Simulation summary

Within r2SCAN+rVV10, RaAgTeF in P4/nmm is found to have a magnetization M of 0.00 μ_B/atom.

Within DFT (r2SCAN), silver monobromide (AgBr) in P63/mmc is found to have a magnetization M of 0.00 μ_B/atom.

Within r2SCAN+rVV10, Tl3(SO4)F in P-43m is found to have a magnetization M of 0.00 μ_B/atom.

Na2CaGeO4 in P21212 was studied in DFT (r2SCAN), where its magnetization M equals 0.00 μ_B/atom.

TmHg2 in P6/mmm was studied in DFT (r2SCAN) (remark: 4f moments left out), where its magnetization M equals 0.00 μ_B/atom.

Within DFT (r2SCAN), Ca4AgSi4 in Immm is found to have a magnetization M of 0.04 μ_B/atom.

Nb3Mo4Pd in Im-3m was studied in rev-vdW-DF2, where its magnetization M equals 0.00 μ_B/atom.

Within DFT (PBEsol), TlWO3 in Pm-3m is found to have a magnetization M of 0.00 μ_B/atom.

Within r2SCAN+rVV10, Cu2TeSe in P4mm is found to have a magnetization M of 0.00 μ_B/atom.

α-ThSi2-type lanthanum disilicide was studied in DFT (r2SCAN), where its magnetization M equals 0.00 μ_B/atom.

LiPCl6 in R-3 was studied in r2SCAN+rVV10, where its magnetization M equals 0.00 μ_B/atom.

Within DFT (r2SCAN), molybdenum hemicarbide (Mo2C) in P-31m is found to have a magnetization M of 0.00 μ_B/atom.